Calculated properties

crystal; symmetry; system; theory; remark; result; experimental value
rhombohedral ordered W0.5Mo0.5S2; R3m; P_S defect (site 3 of 4), 1-in-16 doping, with +1% equibiaxial strain parallel to (0001); PBE+D3(BJ); -; substitution energy E_sub 1.70 eV; -
tetragonal AsGe; P4/mmm; -; r2SCAN; doubtful: it includes the strain energy of another functional's geometry; ΔH_mix from the Pm-3m end members Ge and As -64.89 meV atom⁻¹; -
hexagonal BiFe6Ga; P-6m2; Cu_Fe defect (site 1 of 2), 1/18 substitution; PBEsol; -; "cell parameter a 5.327 Å; c lattice constant 4.229 Å; average distance from the dopant site to its 12 nearest neighbors 2.644 Å; ΔV/V (per-atom volumes) 0.463 %"; -
wurtzite AlAs; P63mc; Ge substituting for Al, 1 in 18; PBE+D3(BJ); doubtful; "total spin moment per cell 0.231 μ_B; largest atomic spin magnetic moment 0.019 μ_B"; -
VRuSi; F-43m; (110) surface, 6.0 Å film; PBEsol; -; density of states within about 0.2 eV of the Fermi energy 1.323 states/eV per atom; -
tetragonal AgCl2Na; P4/mmm; -; PBE; doubtful: it includes the strain energy of another functional's geometry; formation energy -1.14 eV/atom; -
TaMn2Al; Fm-3m; -; MACE-MPA-0 (machine-learned potential); -; volume per atom 13.5 Å³/atom; -
Ru3Rh4; C2/m; (100) surface, 4.5 Å film; LDA; -; density of states within about 0.2 eV of the Fermi energy 1.618 states/eV per atom; -
LaFeSi; P4/nmm; (100) surface, 8.1 Å film; r2SCAN; doubtful; density of states within about 0.2 eV of the Fermi energy 0.974 states/eV per atom; -
hexagonal CaClHO; P63mc; -; r2SCAN; -; "computed widest gap in the density of states around EF 6.101 eV; computed gap between the highest occupied and lowest unoccupied levels 6.101 eV"; -
2H β-GaSe; -; 2D slab, 3-layer stack; LDA; -; electron affinity 4.17 eV; GaSe (phase not stated): electron affinity = 3.35 eV
trigonal Ga3In2N6Y; P3m1; -; B3LYP; -; "computed widest gap in the density of states around EF 2.096 eV; computed gap between the highest occupied and lowest unoccupied levels 2.096 eV"; -
Ir2ZnSi2; P-3m1; -; WC; -; density of states within about 0.2 eV of the Fermi energy 0.315 states/eV per atom; -
InAlN2; P3m1; neutral N vacancy (next to 1 Al and 3 In), 36-atom cell; LAK; doubtful; "total spin moment per cell 0.481 μ_B; largest atomic spin magnetic moment 0.050 μ_B"; -
Hg2SSe; P3m1; -; PBEsol; -; incompressibility 54 GPa; -
tetragonal GeSb2Zn; P-4m2; 2D slab, 2-layer stack; rev-vdW-DF2; -; computed energy gap 0.00 eV; -